Q: What does HSE06-D3//r²SCAN+rVV10 give for MeSO3H adsorbed on amorphous SiO2 with 4.1 Si-CH3 per nm² (molecular adsorption, coverage 0.69 nm⁻²) (remark: not checked against measurements; one small patch, and a learned potential made the glass)?
A: The adsorption energy (negative if bound) is -0.88 eV.

Task: estimate the RPBE-D3//r²SCAN+rVV10 result for SiMe4 adsorbed on Si(100)-(2×1), with one Cl on each dimer atom (molecular adsorption, coverage 0.85 nm⁻²) (remark: not checked against measurements).
Answer: adsorption energy (negative if bound) -0.29 eV

Task: estimate the vdW-DF2 result for EtSH adsorbed on Ru(0001), with a quarter layer of O in hcp hollows (2×2) (molecular adsorption, coverage 0.99 nm⁻²) (remark: not checked against measurements).
Answer: adsorption energy (negative if bound) -1.12 eV

Task: estimate the ωB97M-V//r²SCAN+rVV10 result for octafluorocyclobutane adsorbed on hydroxylated monoclinic HfO2(-111), with 2.3 terminal OH and 2.3 bridging OH per nm² (molecular adsorption, coverage 0.76 nm⁻²) (remark: not checked against measurements).
Answer: adsorption energy (negative if bound) -0.65 eV

Task: estimate the rev-vdW-DF2//r²SCAN+rVV10 result for AlEt3 adsorbed on amorphous Al2O3 with 7.2 OH per nm² (molecular adsorption, coverage 0.90 nm⁻²) (remark: not checked against measurements; one small patch, and a learned potential made the glass; counts from the monomer, though the vapour can be largely dimers; the surface is metastable, as it has a lower form).
Answer: adsorption energy (negative if bound) -1.76 eV

Q: What does RPBE//rev-vdW-DF2 give for Al(CH3)I2 on Mo(110) (remark: the same calculation in rev-vdW-DF2 missed its lab check; a bond is so stretched that an adsorbate may be little more than its pieces; a pose with a barely broken bond is lower; some starts fell apart, so it may be short-lived)?
A: The adsorption energy E_ads (negative = bound) is -2.72 eV and the formation energy referenced to solid Al and gas-phase CH4, HI and H2 is -3.96 eV.

Q: What does RPBE-D3//r²SCAN+rVV10 give for SiH4 on F-terminated monoclinic ZrO2(-111), 18.0 F per nm² (molecular adsorption, coverage 0.75 nm⁻²) (remark: not checked against measurements; the surface is metastable, as it has a lower form)?
A: The adsorption energy (negative if bound) is -0.18 eV.

Q: What does rev-vdW-DF2//r²SCAN+rVV10 give for SiH3(NMe2) adsorbed on bare anatase TiO2(101) (molecular adsorption, coverage 0.86 nm⁻²) (remark: not checked against measurements)?
A: The adsorption energy (negative if bound) is -1.00 eV.

Q: What does r²SCAN+rVV10//rev-vdW-DF2 give for NiCp2 adsorbed on Ni-terminated δ-Ni2Si(100) (axes b < a < c) (remark: the same calculation in rev-vdW-DF2 missed its lab check)?
A: The adsorption energy E_ads (negative = bound) is -1.61 eV and the formation energy relative to Ni(s), CH4(g) and H2(g) is 12.45 eV.

Q: What does HSE06-D3//r²SCAN+rVV10 give for imidazole adsorbed on β-Si3N4(0001) with 6.0 NH2 and 6.0 NH per nm² (molecular adsorption, coverage 0.67 nm⁻²) (remark: not checked against measurements)?
A: The adsorption energy (negative if bound) is -0.64 eV.